Relaxed structures from a DFT study of atomic N adsorbed on GaAs(110), with one OH on each top Ga and one H on each top As

They can include metastable forms and reference structures, such as a clean host or a free molecule. Learned potentials proposed many of the starting structures, and made any amorphous part.

A slab (As30Ga30H24NO12, net moment 1 μB), relaxed in r2SCAN+rVV10 with the first 42 atoms held:
97
Lattice="11.9803 0 0 0 11.2952 0 0 0 29" pbc="T T F"
H 0.693 4.458 5.005
H 4.683 4.457 5.003
H 8.671 4.458 5
H 0.688 10.106 5.002
H 4.677 10.106 5
H 8.676 10.107 5.001
O 3.862 4.509 5.504
O 7.853 4.507 5.505
O 11.853 4.505 5.507
O 3.858 10.156 5.505
O 7.857 10.155 5.505
O 11.848 10.156 5.504
H 2.028 2.266 5.864
H 6.022 2.264 5.863
H 10.014 2.266 5.864
H 2.027 7.912 5.863
H 6.022 7.912 5.863
H 10.016 7.911 5.863
Ga 0.007 5.607 6.942
Ga 4 5.609 6.94
Ga 7.993 5.608 6.941
Ga 0.006 11.257 6.94
Ga 3.999 11.257 6.94
Ga 7.994 11.256 6.94
As 2.003 1.36 7.065
As 5.997 1.359 7.064
As 9.991 1.36 7.066
As 2.004 7.007 7.065
As 5.997 7.007 7.065
As 9.991 7.006 7.065
Ga 1.995 2.848 9.015
Ga 5.989 2.847 9.014
Ga 9.982 2.848 9.015
As 0 4.254 8.992
As 3.993 4.253 8.988
As 7.986 4.253 8.988
Ga 1.995 8.495 9.015
Ga 5.989 8.495 9.014
Ga 9.983 8.493 9.014
As -0.001 9.901 8.988
As 3.993 9.901 8.988
As 7.987 9.9 8.988
Ga 0.001 0.019 10.978
Ga 4 0.007 10.995
Ga 7.979 0.004 11.002
As 2.004 1.42 10.994
As 5.991 1.439 11.043
As 9.975 1.42 10.998
Ga 11.978 5.611 11.022
Ga 3.964 5.672 10.962
Ga 8.013 5.659 10.977
As 5.993 7.024 10.957
As 1.97 7.068 10.989
As 10.006 7.068 10.992
Ga 5.977 3.019 12.925
Ga 5.994 8.4 12.946
Ga 10.006 8.533 12.947
As 4.024 9.833 12.945
Ga 2.019 2.802 13.011
Ga 9.959 2.795 13.023
As 11.979 4.196 13.034
As 3.937 4.316 12.973
As 8.035 4.313 13.012
Ga 1.977 8.509 12.959
As 7.955 9.848 12.967
As 0.012 9.941 12.981
As 2.196 1.267 14.927
As 9.864 1.251 14.941
As 5.982 6.965 14.949
As 1.962 7.051 14.911
As 10.033 7.075 14.888
Ga 11.974 5.614 15.04
Ga 4.25 11.032 15.045
Ga 0.036 11.291 15.042
Ga 3.921 5.64 15.054
Ga 8.055 5.691 15.077
Ga 7.805 11.02 15.111
N 6.022 0.5 15.214
As 6.019 2.302 15.391
H 7.511 2.51 15.585
H 2.179 2.209 16.105
H 9.924 2.189 16.122
H 5.993 7.923 16.109
H 1.984 7.95 16.114
H 10.096 7.965 16.096
O 3.866 9.893 16.406
O 3.543 4.63 16.51
O 11.755 4.579 16.511
O 8.02 9.897 16.509
O 11.864 10.191 16.477
O 8.144 4.652 16.556
H 4.265 4.048 16.77
H 9.043 4.619 16.906
H 8.918 9.911 16.858
H 0.722 10.063 16.934
H 0.606 4.427 16.975
H 4.509 9.961 17.119

A slab (As30Ga30H24NO12, net moment 1 μB), relaxed in r2SCAN+rVV10 with the first 42 atoms held:
97
Lattice="11.9803 0 0 0 11.2952 0 0 0 29" pbc="T T F"
H 0.693 4.458 5.005
H 4.683 4.457 5.003
H 8.671 4.458 5
H 0.688 10.106 5.002
H 4.677 10.106 5
H 8.676 10.107 5.001
O 3.862 4.509 5.504
O 7.853 4.507 5.505
O 11.853 4.505 5.507
O 3.858 10.156 5.505
O 7.857 10.155 5.505
O 11.848 10.156 5.504
H 2.028 2.266 5.864
H 6.022 2.264 5.863
H 10.014 2.266 5.864
H 2.027 7.912 5.863
H 6.022 7.912 5.863
H 10.016 7.911 5.863
Ga 0.007 5.607 6.942
Ga 4 5.609 6.94
Ga 7.993 5.608 6.941
Ga 0.006 11.257 6.94
Ga 3.999 11.257 6.94
Ga 7.994 11.256 6.94
As 2.003 1.36 7.065
As 5.997 1.359 7.064
As 9.991 1.36 7.066
As 2.004 7.007 7.065
As 5.997 7.007 7.065
As 9.991 7.006 7.065
Ga 1.995 2.848 9.015
Ga 5.989 2.847 9.014
Ga 9.982 2.848 9.015
As 0 4.254 8.992
As 3.993 4.253 8.988
As 7.986 4.253 8.988
Ga 1.995 8.495 9.015
Ga 5.989 8.495 9.014
Ga 9.983 8.493 9.014
As -0.001 9.901 8.988
As 3.993 9.901 8.988
As 7.987 9.9 8.988
Ga 0.003 0.006 10.985
Ga 7.978 0.007 10.983
As 2 1.413 10.984
As 5.979 1.407 10.997
As 9.98 1.412 10.993
Ga 3.998 5.656 10.984
Ga 7.987 5.653 10.991
Ga 11.979 5.66 10.989
As 2.001 7.069 10.996
As 5.989 7.068 11.001
As 9.983 7.066 10.982
Ga 3.986 11.274 11.029
Ga 1.989 2.873 12.933
Ga 5.997 2.879 12.935
Ga 9.997 8.52 12.937
Ga 9.991 2.84 12.973
As 3.994 4.258 12.986
As 8.005 4.269 13.006
As 11.969 4.264 12.985
Ga 5.967 8.441 13.027
Ga 1.997 8.483 12.991
As 0.012 9.91 12.978
As 7.96 9.866 12.954
As 4 9.897 13.075
As 10.022 1.33 14.92
As 1.956 1.421 14.866
As 1.969 6.978 14.927
As 9.996 7.082 14.888
Ga 11.935 5.62 15.033
As 5.981 6.935 14.98
Ga 0.037 11.244 15.042
Ga 8.078 11.167 14.982
As 6.327 1.646 15.091
Ga 3.94 5.568 15.064
Ga 8.054 5.637 15.064
Ga 3.762 11.11 15.223
H 6.926 2.711 15.994
N 5.017 0.93 16.058
H 9.979 2.213 16.136
H 1.958 2.313 16.077
H 2.003 7.883 16.123
H 10.019 7.987 16.087
H 5.996 7.868 16.161
O 7.929 9.937 16.298
O 3.108 9.88 16.42
O 3.622 4.503 16.492
O 8.202 4.535 16.496
O 11.622 4.543 16.462
O 0.126 10.154 16.473
H 4.325 3.884 16.712
H 1.067 9.999 16.663
H 9.11 4.529 16.826
H 0.434 4.368 16.98
H 8.114 10.279 17.178
H 3.538 10.01 17.273

A slab (As30Ga30H24NO12, net moment 1 μB), relaxed in r2SCAN+rVV10 with the first 42 atoms held:
97
Lattice="11.9803 0 0 0 11.2952 0 0 0 29" pbc="T T F"
H 0.693 4.458 5.005
H 4.683 4.457 5.003
H 8.671 4.458 5
H 0.688 10.106 5.002
H 4.677 10.106 5
H 8.676 10.107 5.001
O 3.862 4.509 5.504
O 7.853 4.507 5.505
O 11.853 4.505 5.507
O 3.858 10.156 5.505
O 7.857 10.155 5.505
O 11.848 10.156 5.504
H 2.028 2.266 5.864
H 6.022 2.264 5.863
H 10.014 2.266 5.864
H 2.027 7.912 5.863
H 6.022 7.912 5.863
H 10.016 7.911 5.863
Ga 0.007 5.607 6.942
Ga 4 5.609 6.94
Ga 7.993 5.608 6.941
Ga 0.006 11.257 6.94
Ga 3.999 11.257 6.94
Ga 7.994 11.256 6.94
As 2.003 1.36 7.065
As 5.997 1.359 7.064
As 9.991 1.36 7.066
As 2.004 7.007 7.065
As 5.997 7.007 7.065
As 9.991 7.006 7.065
Ga 1.995 2.848 9.015
Ga 5.989 2.847 9.014
Ga 9.982 2.848 9.015
As 0 4.254 8.992
As 3.993 4.253 8.988
As 7.986 4.253 8.988
Ga 1.995 8.495 9.015
Ga 5.989 8.495 9.014
Ga 9.983 8.493 9.014
As -0.001 9.901 8.988
As 3.993 9.901 8.988
As 7.987 9.9 8.988
Ga 4.005 0.045 10.943
Ga 0 0.015 10.977
As 1.999 1.425 10.987
As 6.005 1.434 10.99
As 9.977 1.411 10.979
Ga 0.006 5.648 10.998
Ga 3.982 5.641 11.023
Ga 7.985 5.639 10.995
As 5.985 7.049 10.986
As 9.983 7.051 10.985
Ga 7.986 11.293 10.988
As 1.992 7.071 11.052
Ga 5.97 8.515 12.93
Ga 9.992 8.5 12.942
As 4.001 9.943 12.903
Ga 2.007 2.805 13
Ga 5.995 2.835 12.996
Ga 9.964 2.819 12.966
As 11.979 4.192 12.967
As 7.99 4.253 13.006
Ga 1.994 8.557 13.022
As 7.987 9.884 12.976
As 11.965 9.921 12.967
As 3.989 4.237 13.052
N 2.266 7.937 14.817
As 2.001 1.298 14.939
As 6.022 1.319 14.921
As 9.967 1.339 14.915
As 10.061 7.017 14.884
As 5.993 7.062 14.894
Ga 8.008 5.687 15.007
Ga 4.034 11.23 14.972
Ga 8.001 11.204 15.037
Ga 11.942 11.23 15.039
Ga 11.917 5.412 15.066
H 3.073 8.425 15.218
Ga 4.264 5.359 15.259
As 2.062 6.411 15.757
H 2.028 2.203 16.143
H 5.978 2.206 16.131
H 9.987 2.252 16.108
H 6.082 7.948 16.104
H 10.084 7.914 16.092
O 11.385 4.194 16.33
O 3.976 9.951 16.275
O 4.837 4.187 16.501
O 7.773 4.666 16.497
O 7.898 10.098 16.47
O 11.716 10.158 16.482
H 0.511 9.606 16.635
H 5.77 4.345 16.724
H 8.607 4.322 16.837
H 4.715 10.007 16.889
H 8.744 10.025 16.925
H 11.702 4.414 17.211
